{"formula": "uncovered (111) face of iridium", "case": "band of the scissor of SiH2 bonded to three Ir (one mode per cell) at the reacting site before the step SiH3* → SiH2* + H* (earlier: SiH4 dissociates at its bond to H), 1.0 nm² cell", "xc": "r2SCAN+rVV10", "remark": "such values missed their lab check in r2SCAN+rVV10; one H had left the Si atom beforehand, which the equation doesn't show", "ν̃_harm [1/cm]": 945, "vibrational wavenumber in the harmonic approximation with hydrogen exchanged for deuterium [1/cm]": 683}
{"formula": "uncovered (110) face of molybdenum", "case": "band of the symmetric Mo-C stretch of C bonded to three Mo, O and Ru (mixed with the skeletal bend at C bonded to three Mo, O and Ru; symmetric Ru-C stretch of C bonded to three Mo, O and Ru; the higher in wavenumber of 2 such; one mode per cell) at the reacting site after the step Ru(dmbd)(CO)3 → Ru(dmbd)(CO)2* + CO* (dmbd = 2,3-dimethylbutadiene), 1.1 nm² cell", "xc": "r2SCAN+rVV10", "remark": "such values missed their lab check in r2SCAN+rVV10; the product may have lower forms", "ν̃_harm [1/cm]": 620, "vibrational wavenumber in the harmonic approximation with hydrogen exchanged for deuterium [1/cm]": 620}
{"formula": "hydroxylated α-Al₂O₃(0001) (15.3 bridging OH/nm²)", "case": "band of the bend of OH bonded to two Al (the 2nd highest in wavenumber of 7 such; 2 modes per cell) at the reacting site before the step O-H* + (O)2MoF4* → (O)3MoF3* + HF (earlier: MoF6 binds at O-H and loses F as HF, then the grafted group loses F as HF to another O-H), 1.4 nm² cell", "xc": "r2SCAN+rVV10", "remark": "such values missed their lab check in r2SCAN+rVV10", "intensity-weighted band centre (harmonic) [1/cm]": 956, "vibrational wavenumber in the harmonic approximation with hydrogen exchanged for deuterium [1/cm]": 750}
{"formula": "hydroxylated monoclinic HfO2(001), with 7.6 bridging OH per nm²", "case": "band of the Mo-O stretch of O bonded to Mo (one mode per cell) at the reacting site before the step O-H* + O-MoO2Cl* → (O)2MoO2* + HCl (earlier: MoO2Cl2 binds at O-H and loses Cl as HCl), 1.1 nm² cell", "xc": "DFT-PBEsol", "remark": "such values missed their lab check in r2SCAN+rVV10", "ν̃_harm [1/cm]": 977}
{"formula": "a-Si₃N₄ surface model with NH₂ and NH terminations (areal densities of 4.3 and 4.3 nm⁻², respectively)", "case": "band of the symmetric C-H stretch of CH3 bonded to N (mixed with the C-H stretch of CH3 bonded to N; the lower in wavenumber of 2 such; 4 modes per cell) at the reacting site after the step N-H* + Hf(NMe2)4 → N-Hf(NMe2)3* + HNMe2, 1.2 nm² cell", "xc": "r2SCAN+rVV10", "remark": "such values missed their lab check in r2SCAN+rVV10; one small patch, and a learned potential made the glass; the product may have lower forms", "intensity-weighted band centre (harmonic) [1/cm]": 2915, "band position with Morse anharmonic correction [1/cm]": 2786, "vibrational wavenumber in the harmonic approximation with hydrogen exchanged for deuterium [1/cm]": 2096}
{"formula": "bare Ru(0001)", "case": "band of the antisymmetric W-F stretch of F bonded to W (one mode per cell) at the reacting site after the step WF5* → WF4* + F* (earlier: WF6 dissociates at its bond to F), 1.0 nm² cell", "xc": "DFT-PBEsol", "remark": "such values missed their lab check in r2SCAN+rVV10; the product may have lower forms", "ν̃_harm [1/cm]": 663}
{"formula": "hydroxylated α-cristobalite SiO₂(101) (single silanols, 4.9 OH/nm²)", "case": "band of the O-H stretch of OH bonded to Si (one mode per cell) at the reacting site after the step Al-O-H* + HfCl4 → Al-O-HfCl3* + HCl (earlier: AlMe3 monomer binds at O-H and loses Me as CH4, then H2O replaces the grafted group's Me with OH, releasing CH4 (twice)), 1.6 nm² cell", "xc": "rev-vdW-DF2", "remark": "such values missed their lab check in r2SCAN+rVV10; the product may have lower forms", "ν̃_harm [1/cm]": 3683}
{"formula": "otherwise H-passivated Si(001)-(2×1) surface", "case": "band of the bend of SiH bonded to three Si (the higher in wavenumber of 2 such; one mode per cell) at the reacting site after the step BH3(g) → BH2* + H* (at neighbouring atoms of two dimers in one row (bare Si and bare Si)), 2.4 nm² cell", "xc": "r2SCAN+rVV10", "remark": "the product may have lower forms", "ν̃_harm [1/cm]": 676, "vibrational wavenumber in the harmonic approximation with hydrogen exchanged for deuterium [1/cm]": 497}
{"formula": "2H-WSe₂", "case": "Hᵢ-O_Se, 2H polytype, at the measured lattice, charge 0, C3v symmetry, local vibrational mode: the 3rd highest of 4", "xc": "DFT-r2SCAN", "remark": "a nearby empty level may soften the modes too much", "ν_harm [1/cm]": 438, "harmonic wavenumber for a supercell of 72 lattice sites with single-k-point sampling [1/cm]": 440, "harmonic wavenumber with deuterium substituted for the hydrogen atom of the defect [1/cm]": 426, "harmonic vibrational frequency with ¹⁸O substituted for ¹⁶O at the defect O atom [1/cm]": 416}
{"formula": "a-InGaZnO₄ with 6.9 surface OH sites per nm²", "case": "loss peak (mostly the O-H stretch of hydrogen-bonded OH bonded to Hf and In) in the infrared difference spectrum (after less before, reacting groups only, field normal to the surface, 20 cm-1 line width) of the step O-HfCl3* + H2O → O-HfCl2(OH)* + HCl (earlier: HfCl4 binds at O-H and loses Cl as HCl), 1.2 nm² cell", "xc": "r2SCAN+rVV10", "remark": "such values missed their lab check in r2SCAN+rVV10; one small patch, and a learned potential made the glass; other bonds also changed, which the equation doesn't show; the product may have lower forms", "ν̃_harm [1/cm]": 2596}
{"formula": "c-In₂O₃", "case": "Oᵢ-Mo_In, charge +1, C1 symmetry, local vibrational mode: the 4th highest of 6, mostly of atoms other than the defect's O", "xc": "DFT-r2SCAN", "remark": "its lab check passed, but had no case like this", "ν_harm [1/cm]": 668, "harmonic vibrational frequency with ¹⁸O substituted for ¹⁶O at the defect O atom [1/cm]": 665}
{"formula": "bare Al(111)", "case": "band of the antisymmetric deformation of CH3 bonded to Si (mixed with the umbrella of CH3 bonded to N; 7 modes per cell) at the reacting site before the step SiMe3* → SiMe2* + Me* (earlier: SiMe3(NMe2) dissociates at its bond to NMe2), 1.1 nm² cell", "xc": "rev-vdW-DF2", "remark": "such values missed their lab check in r2SCAN+rVV10", "intensity-weighted band centre (harmonic) [1/cm]": 1399}
{"formula": "wurtzite ZnO", "sg": "P6₃mc", "case": "S_O-Na_Zn, charge +3, C1 but nearly Cs symmetry, local vibrational mode: the highest of 6 found about its light atoms", "xc": "HSE06 at r2SCAN's lattice", "remark": "its lab check passed, but had no case like this; further local modes may be missing", "ν_harm [1/cm]": 828}
{"formula": "(OH + H)/AlN(101̄0) at full coverage (one OH atop each surface Al, one H atop each surface N)", "case": "band of the bend of NH bonded to three Al (the lower in wavenumber of 2 such; one mode per cell) at the reacting site before the step O-H* + HfCl4 → O-HfCl3* + HCl, 0.9 nm² cell", "xc": "HSE06-D3(BJ)", "ν̃_harm [1/cm]": 952}
{"formula": "tungstenite (WS₂)", "sg": "P6₃/mmc", "case": "Hᵢ-Nb_W, 2H polytype, at the measured lattice, charge 0, C2v symmetry, local vibrational mode: the 3rd highest of 5", "xc": "RPBE", "ν_harm [1/cm]": 676}
{"formula": "zinc blende ZnTe", "case": "Hᵢ center, charge +1, C3v symmetry, local vibrational mode: the highest of 2, mainly a stretch of Te-H", "xc": "PBEsol at r2SCAN's lattice", "harmonic wavenumber for a supercell of 64 lattice sites with single-k-point sampling [1/cm]": 1824}